First-principles data

MACE-MPA-0 (machine-learned potential) gives a neutral missing In atom (site 2 of 4) in monoclinic In2GaP2As (Pm, monoclinic) (24-atom cell, from the pure elements) an E_f of 2.91 eV.
r2SCAN+rVV10 predicts that orthorhombic MgPdNiO4 (Imma, orthorhombic) has an electronic density of states near the Fermi level (within about 0.4 eV) of 0.206 states/eV per atom, a spin polarization near EF of 29.93 % and a largest atomic spin magnetic moment of 1.647 μ_B.
DFT (PBEsol) predicts that trigonal Ti2NbRu6Al3 (P-3m1, trigonal) has a computed band gap of 0.00 eV.
DFT-LDA gives rhombohedral Ti3W4 (0001) (R-3m, rhombohedral) (12.7 Å film) a work function φ of 4.76 eV.
DFT (PBEsol) gives orthorhombic TaNbSi (110) (Fmmm, orthorhombic) (4.4 Å film) a surface energy per unit area of 2.50 J/m2.
DFT (PBEsol) predicts that Zn on the Sn site (6-fold site) in rhombohedral Ir2PdSn4 (R-3m, rhombohedral) (1 in 16) has an electronic density of states near the Fermi level (within about 0.4 eV) of 0.436 states/eV per atom.
DFT (r2SCAN) gives orthorhombic Sc3NiC4 (100) (Immm, orthorhombic) (5.1 Å film) an electronic density of states near the Fermi level (within about 0.2 eV) of 0.609 states/eV per atom.
DFT (r2SCAN) gives hexagonal AuInBi (P63mc, hexagonal) a ΔHf of -0.08 eV per atom.
DD-RSH-CAM gives rhombohedral KIrS2 (R3m, rhombohedral) a computed widest band gap in the vicinity of the Fermi level of 2.685 eV and a computed HOMO-LUMO energy gap ΔEHL of 2.685 eV.
DFT (PBEsol) gives rhombohedral Cs5CuBi2 (11-20) (R-3m, rhombohedral) (9.7 Å film) an ionisation energy of 2.26 eV.
MS-B86bl predicts that Mg on the Al site (site 1 of 4) in orthorhombic Al7P6As (Imm2, orthorhombic) (1 in 14) (remark: doubtful: the moment doesn't fit the electron count, so bands are partly filled on this k-mesh) has a net spin magnetisation per cell of 0.633 μ_B and a largest atomic spin magnetic moment of 0.073 μ_B.
DFT (PBEsol) predicts that a (010) film of PtCoGe (about 9 Å thick (on the ordered crystal's own axes), with Ir for the outermost Co) has an electronic density of states near the Fermi level (within about 0.2 eV) of 0.748 states/eV per atom.
vdW-DF3-opt2 predicts that monoclinic Ba2ZnAsSb (010) (P21/m, monoclinic) (11.5 Å film) has an ionisation energy of 3.79 eV.
r2SCAN+D3(BJ) predicts that a two-dimensional structure of monoclinic ordered PtS0.5Te1.5 (C2/m, monoclinic) (2 layers) has an EA of 4.65 eV.
DD-r2SCANH gives Fr2AgSbCl6 (Fm-3m) a computed widest band gap in the vicinity of the Fermi level of 3.097 eV and a computed HOMO-LUMO energy gap ΔEHL of 3.097 eV.
DFT (PBEsol) gives a neutral In-on-Sb antisite (4-fold site) in Au5Ag2In6Sb2 (P1) (30-atom cell) a mean outward relaxation of the nearest neighbours around the defect of -0.005 Å and a maximum change in position of a host atom of 0.063 Å.